Crystal	System	Theory	Single-atom (Einstein) wavenumber (stiffest axis, with all other atoms held) [cm-1]
wurtzite aluminum nitride	complex of oxygen at the nitrogen position and oxygen at the nitrogen position, charge 0, C1 symmetry, atom: the defect's O with the shorter distance to its nearest Al, with 3 Al as neighbours	RPBE at r2SCAN's lattice	614